Computed values

Calculations on MnFe2SiGe in Pm with DFT-PBEsol yield a D(E) averaged from about 0.4 eV below to about 0.4 eV above E_F of 0.931 states/eV per atom, an electron spin polarization in an energy window around E_F of -24.06 %, a maximum atom-resolved spin moment of 2.448 μB and an energy relative to the P2/m ordering of 0.204 meV/atom. With DFT (LDA), we obtain for monoclinic MoNb₂O₈ in C2/m, No. 12 a D(E) averaged from about 0.4 eV below to about 0.4 eV above E_F of 0.173 states/eV per atom. With r2SCAN+D3(BJ), we obtain for Sn4S5Te3 in P3m1 (-1% uniaxial strain along [1-100]) a D(E) averaged from about 0.4 eV below to about 0.4 eV above E_F of 0.247 states/eV per atom, a strain energy per atom of 0.484 meV/atom and an applied uniaxial stress (σ > 0 for tension) of -0.645 GPa. With WC, we obtain for Ni7AuSn8 in P-3m1 a D(E) averaged from about 0.4 eV below to about 0.4 eV above E_F of 0.484 states/eV per atom. Calculations on orthorhombic Ni₇Co₂Mn₃ in Pmmm, No. 47 (-2.25% uniaxial deformation along [100]) with LAK yield a D(E) averaged from about 0.4 eV below to about 0.4 eV above E_F of 0.513 states/eV per atom, an electron spin polarization in an energy window around E_F of -46.62 % and a maximum atom-resolved spin moment of 3.534 μB. With SCAN, we obtain for orthorhombic MoVTi₂S₈ in Pmm2, No. 25 a D(E) averaged from about 0.4 eV below to about 0.4 eV above E_F of 0.421 states/eV per atom. With DFT-PBEsol, we obtain for Sc2Pd4ZnIn in C2/m (R-3m order) a D(E) averaged from about 0.4 eV below to about 0.4 eV above E_F of 0.549 states/eV per atom. With DFT (LDA), we obtain for rhombohedral CoBa₂B₂O₆ in R3̄m, No. 166 (+1.2% isotropic strain within the (0001) plane) (remark: doubtful: the average over energy may be far from the value at the Fermi level itself, and can even change the other way) a D(E) averaged from about 0.4 eV below to about 0.4 eV above E_F of 0.349 states/eV per atom. With DFT (LDA), we obtain for RuIn2 in P4/mmm a D(E) averaged from about 0.4 eV below to about 0.4 eV above E_F of 0.483 states/eV per atom. With WC, we obtain for cubic molybdenum(IV) oxide in Pa3̄, No. 205 a D(E) averaged from about 0.4 eV below to about 0.4 eV above E_F of 0.460 states/eV per atom, an electron spin polarization in an energy window around E_F of 28.86 % and a maximum atom-resolved spin moment of 1.632 μB. Calculations on tetragonal Ag₈V in I4/mmm, No. 139 (spins antiparallel between neighbouring (101) planes) with DFT-r2SCAN yield a D(E) averaged from about 0.4 eV below to about 0.4 eV above E_F of 0.477 states/eV per atom and a maximum atom-resolved spin moment of 2.760 μB. Calculations on cubic PbSn₃Co₂ in Pn3̄m, No. 224 with DFT-r2SCAN (remark: doubtful) yield a D(E) averaged from about 0.4 eV below to about 0.4 eV above E_F of 0.680 states/eV per atom. Calculations on rhombohedral Zr₇HfC₄As in R3m, No. 160 with DFT-HSE06 yield a D(E) averaged from about 0.4 eV below to about 0.4 eV above E_F of 0.279 states/eV per atom. With AM05, we obtain for tetragonal Pb₂Co₄MnTi in P4/nmm, No. 129 a D(E) averaged from about 0.4 eV below to about 0.4 eV above E_F of 0.598 states/eV per atom, an electron spin polarization in an energy window around E_F of 7.73 % and a maximum atom-resolved spin moment of 3.340 μB. With GFN1-xTB (tight binding), we obtain for trigonal Zr₄S₅Se₂Te in P3m1, No. 156 (remark: doubtful: it relaxed to a cell whose proportions differ from the given one's by over 8%) a D(E) averaged from about 0.4 eV below to about 0.4 eV above E_F of 0.882 states/eV per atom. With DFT-r2SCAN, we obtain for VCo3 in P63/mmc (-1% biaxial strain in the (10-10) plane) a D(E) averaged from about 0.4 eV below to about 0.4 eV above E_F of 0.799 states/eV per atom, a strain energy per atom of 3.813 meV/atom and an average in-plane normal stress (+ tensile, − compressive) of -5.974 GPa. With DFT-PBEsol, we obtain for hexagonal MnSr₃N₃ in P6₃/m, No. 176 (spins antiparallel between neighbouring (0001) planes) a D(E) averaged from about 0.4 eV below to about 0.4 eV above E_F of 0.469 states/eV per atom, a maximum atom-resolved spin moment of 0.989 μB and an energy difference ΔE with respect to the ferromagnetically initialised state of -3.43 meV per Mn atom. Calculations on Nb2Pt2Se5Te3 in P3m1 with DFT-HSE06 yield a D(E) averaged from about 0.4 eV below to about 0.4 eV above E_F of 0.333 states/eV per atom. Calculations on orthorhombic In₄Rh₆TiHf in Amm2, No. 38 (+2% isotropic strain within the (001) plane) with EV93 yield a D(E) averaged from about 0.4 eV below to about 0.4 eV above E_F of 0.462 states/eV per atom. Calculations on HfZrPd6 in P4/mmm with MGGAC (remark: doubtful: the average over energy may be far from the value at the Fermi level itself, and can even change the other way) yield a D(E) averaged from about 0.4 eV below to about 0.4 eV above E_F of 0.679 states/eV per atom. With DFT-PBEsol, we obtain for trigonal Hf₆NO in P3̄, No. 147 a D(E) averaged from about 0.4 eV below to about 0.4 eV above E_F of 0.548 states/eV per atom. With DFT-r2SCAN, we obtain for rhombohedral Ta₂Si₅C₇ in R3m, No. 160 a D(E) averaged from about 0.4 eV below to about 0.4 eV above E_F of 0.209 states/eV per atom. With r2SCAN+rVV10, we obtain for trigonal GeSi₉C₂ in P3m1, No. 156 a D(E) averaged from about 0.4 eV below to about 0.4 eV above E_F of 0.109 states/eV per atom. Calculations on orthorhombic NiPt₄Mn₃ in Cmmm, No. 65 (+2.4% uniaxial deformation along [100]) with DFT-PBEsol yield a D(E) averaged from about 0.4 eV below to about 0.4 eV above E_F of 0.891 states/eV per atom, a maximum atom-resolved spin moment of 3.493 μB, a strain energy per atom of 4.748 meV/atom and an applied uniaxial stress (σ > 0 for tension) of 4.784 GPa. Calculations on monoclinic Ga₅Ir₂ in C2/c, No. 15 (-2% uniaxial deformation along [010]) with HSE03 yield a D(E) averaged from about 0.4 eV below to about 0.4 eV above E_F of 0.146 states/eV per atom, a strain energy per atom of 4.005 meV/atom and an applied uniaxial stress (σ > 0 for tension) of -3.965 GPa. With r2SCAN+rVV10, we obtain for monoclinic TaZrHfTiSe₈ in Cm, No. 8 (external pressure of 1 GPa) a D(E) averaged from about 0.4 eV below to about 0.4 eV above E_F of 0.334 states/eV per atom. With DFT-r2SCAN, we obtain for Sb2CrO2S3 in I4/mmm (spins alternating (110) planes) a D(E) averaged from about 0.4 eV below to about 0.4 eV above E_F of 0.417 states/eV per atom and a maximum atom-resolved spin moment of 3.036 μB. With vdW-DF-cx, we obtain for monoclinic ZnIn₄S₃ in P2/c, No. 13 a D(E) averaged from about 0.4 eV below to about 0.4 eV above E_F of 0.290 states/eV per atom. With DFT-r2SCAN, we obtain for TaS2 in Pa-3 a D(E) averaged from about 0.4 eV below to about 0.4 eV above E_F of 0.819 states/eV per atom. With DFT-r2SCAN, we obtain for tetragonal Zn₆NiCoRh₄ in I4/mmm, No. 139 a D(E) averaged from about 0.4 eV below to about 0.4 eV above E_F of 0.550 states/eV per atom, an electron spin polarization in an energy window around E_F of -17.73 % and a maximum atom-resolved spin moment of 1.612 μB. Calculations on Fe2Ru9Au in P4/mmm with DFT-PBEsol yield a D(E) averaged from about 0.4 eV below to about 0.4 eV above E_F of 1.116 states/eV per atom, an electron spin polarization in an energy window around E_F of -4.76 % and a maximum atom-resolved spin moment of 1.116 μB. With HISS, we obtain for hexagonal chromium titanium aluminium carbide in P6₃/mmc, No. 194 (uniaxial [0001] strain of +2%, laterally clamped) a D(E) averaged from about 0.4 eV below to about 0.4 eV above E_F of 0.177 states/eV per atom, an electron spin polarization in an energy window around E_F of -23.72 % and a maximum atom-resolved spin moment of 2.365 μB.